{"compound": "amorphous 1:1:4 indium-gallium-zinc oxide", "system": "O atom (neighbours Ga at 1.84 Å (which has 4 O), Zn at 1.94 Å (4 O), Zn at 2.00 Å (4 O), In at 2.41 Å (5 O)), defect-free, melt-quenched sample 3, broadened by 1 eV, energy scale aligned to the experimental peak of ZnO", "method": "LAK with a full core hole on r2SCAN geometries", "remark": "not checked against measurements; a learned potential made the glass", "peak cross-section of the O K-edge absorption (1st of 2 peaks) [Mb]": 1.04, "peak cross-section of the O K-edge absorption (2nd of 2 peaks) [Mb]": 0.41}
{"compound": "transition state in the aqueous cleavage of the Ge-Si bond of GeH(SiH3)(OH)-SiH3 (a cluster model of SiGe) by water", "system": "3 further explicit waters, in pure water, direct path with no adduct; at this point: Ge-O forms, Ge-Si breaks and H transfer", "method": "B3LYP-D4/C-PCM", "Ge-Si distance (bond to the leaving group) [Å]": 3.349, "magnitude of the imaginary frequency [cm-1]": 103, "Ge-O distance (forming bond) [Å]": 1.926, "angle between the forming bond and the bond to the leaving group [degrees]": 71}
{"compound": "reaction Li(OAc)(g) + e⁻ → Li⁺(g) + OAc(g) + 2e⁻", "method": "CCSD(T)//ωB97X-D3(BJ)", "remark": "not checked against measurements", "thermochemical threshold energy at 0 K [eV]": 10.65}
{"compound": "the gas-phase reaction Rh(EtCp)(chd) → Rh(EtCp) + chd", "system": "chd: 1,3-cyclohexadiene", "method": "ωB97M(2)//PBE0-D3(BJ)", "remark": "not checked against measurements", "reaction enthalpy at 298 K [kJ/mol]": 376.8}
{"compound": "gaseous CH3CCl3", "system": "name: 1,1,1-trichloroethane", "method": "ωB97M-V//ωB97X-D3(BJ)", "Cl 3p share of the extra electron's orbital in the fragmented anion [%]": 93, "C 2p share of the extra electron's orbital in the fragmented anion [%]": 4, "root-mean-square radius of the extra electron's orbital in the fragmented anion [Å]": 1.6}
{"compound": "3C-SiC", "space_group": "F-43m", "system": "Ru on Si's site, in its lowest form at each charge", "method": "DD-r2SCAN", "remark": "not checked against measurements", "isotropic principal value of the elastic dipole (positive if it expands the crystal) (charge 0) [eV]": 7.8}
{"compound": "diamond cubic Si", "space_group": "Fd-3m", "system": "Sn on Si's site next to a vacancy of Si, charge +1, spin 1/2, about C2h symmetry, nucleus: Si with 3 Si at 2.34 to 2.39 Å and 1 Sn at 2.89 Å, 3.86 Å from the atom with the most spin, mean of 4 alike", "method": "hybrid DFT (HSE06)", "remark": "sensitive to the k-mesh; rough, as it's sensitive to the k-mesh; the isotropic part lacks core polarization", "principal ²⁹Si hyperfine value (smallest in size) [MHz]": -25.3, "principal ²⁹Si hyperfine value (middle in size) [MHz]": -26.1, "principal ²⁹Si hyperfine value (largest in size) [MHz]": -45.2}
{"compound": "gas-phase reaction Hf(CH3O)3Cp + SiH3OH → Hf(OSiH3)(CH3O)2Cp + CH3OH", "system": "second reactant: a molecular model of a lone silanol, in its smallest model; surface modeled: silica", "method": "ωB97X-D3(BJ)", "Hf-O distance (reacting bond in the first reactant) [Å]": 1.94, "Hf-O Mayer bond order (reacting bond in the first reactant)": 1.02, "Hirshfeld charge on the Hf in the first reactant [e]": 0.73, "H-O distance (reacting bond in the second reactant) [Å]": 0.96, "H-O Mayer bond order (reacting bond in the second reactant)": 0.94}
{"compound": "HfO2, tetragonal, S.G. P42/nmc, 6.25% of cation sites occupied by Ce", "system": "epitaxially strained to the (001) plane of the polar phase at 0% biaxial strain, in its own lowest-energy orientation, single Hf30Ce2O64 SQS", "method": "DFT (PBEsol)", "remark": "not checked against measurements", "mean optical permittivity": 5.35}
{"compound": "beta-silicon nitride", "system": "Au at the Si position, net magnetization 2 μB (q = +1), 1 μB (q = 0)", "method": "DFT (r2SCAN)", "remark": "the spin is unsure; from an extrapolated curve; such values missed their lab check", "relaxation energy (charge +1, from the geometry of charge 0) [eV]": 0.36, "Huang Rhys factor (charge +1, from the geometry of charge 0)": 5.8}
{"compound": "dissociation of adsorbed SiH3F into SiH3* and F* on Si-terminated CoSi2(111)", "method": "RPBE//rev-vdW-DF2", "remark": "not checked against measurements", "reaction energy (each species adsorbed separately) [eV]": -0.42}
{"compound": "polar orthorhombic (Pca21) HfO2 with Y on 6.25% of the cation sites, compensating vacancies on 1.56% of the O sites and uncompensated vacancies on 3.12% of the O sites", "system": "stress-free, one quasi-random Hf30Y2O61 cell, uniform polarization reversal with the polar and spacer layers swapping roles", "method": "DFT-LDA", "remark": "not checked against measurements; an electronic state is unsure", "energy of the reversed state relative to the start, with the dopants left in place [meV per formula unit]": 16.3}
{"compound": "amorphous 1:4:1 indium-gallium-zinc oxide", "system": "H atom (neighbours Ga at 1.57 Å (which has 4 O); nearest O at 2.56 and 2.74 Å; H at 2.10 Å) at an O vacancy holding two H (charge 0; as two H on metals; the missing O was bonded to 1 In and 2 Ga; nearest metals Ga at 2.1 Å, Ga at 2.4 Å, In at 2.5 Å, Ga at 2.9 Å and Ga at 3.3 Å)", "method": "DFT (r2SCAN)", "remark": "such values missed their lab check, which had only other elements; a learned potential made the glass", "quadrupole coupling C_Q of ²H [MHz]": 0.069, "field-gradient asymmetry η": 0.08}
{"compound": "an As dangling bond (backed by two Ga and one As) near the interface of Al2O3 on As-terminated GaAs(001)", "system": "1.2 Å into the GaAs from interface 1, the upper As-terminated (001) face of GaAs against Al2O3, total charge 0, reaction: As• + H2 → As-H + H", "method": "r2SCAN + harmonic transition-state theory", "remark": "one path at one site in one model; a route with other bond changes is lower; the released atom ends up bonded, not free; only H's modes are counted; no tunnelling; not checked against measurements", "kinetic isotope effect on the forward rate, hydrogen over deuterium (at 125 °C)": 3.5, "kinetic isotope effect on the forward rate, hydrogen over deuterium (at 400 °C)": 2.5, "kinetic isotope effect on the reverse rate, hydrogen over deuterium (at 125 °C)": 2.3, "kinetic isotope effect on the reverse rate, hydrogen over deuterium (at 400 °C)": 1.8}
{"compound": "the gas-phase protolysis MoCp(CO)2(NO) + CH3OH → Mo(CH3O)(CO)2(NO) + CpH", "method": "PW6B95-D3(BJ)//ωB97X-D3(BJ)", "remark": "the same calculation in ωB97M-V missed its lab check on activation energies; the saddle lies below the separated products", "activation enthalpy at 298 K (from separated reactants, singlet path) [kJ/mol]": 131.6}
{"compound": "zinc blende Al0.67Sc0.33N doped with 8.33% Y on the cation sites", "system": "zero external stress, random alloy modelled by one Al28Sc16Y4N48 SQS", "method": "DFT (PBEsol)", "remark": "not checked against measurements", "lattice constant a [Å]": 4.601}